An In atom (neighbours O at 2.05, 2.07, 2.10, 2.17 and 2.35 Å; nearest metal Zn at 2.91 Å; 4.66 Å from the defect) at interstitial H (charge 0; as H on metal; nearest metals Zn at 1.7 Å, Ga at 2.0 Å, Zn at 3.3 Å, Zn at 3.7 Å and In at 3.7 Å) in underdense amorphous InGaZnO4 of density 4.75 g/cm³ was studied in LAK on r²SCAN geometries (remark: a learned potential made the glass; the structure isn't a minimum in HSE06; the isotropic part lacks core polarization; this form is never the stable one in HSE06), where its isotropic ¹¹⁵In HFCC equals -59.9 MHz, its principal ¹¹⁵In hyperfine coupling constant of least magnitude equals -57.5 MHz, its A_mid(¹¹⁵In) (hyperfine principal value of intermediate magnitude) equals -59.9 MHz and its principal hyperfine parameter Aii of ¹¹⁵In (largest in magnitude) equals -62.4 MHz.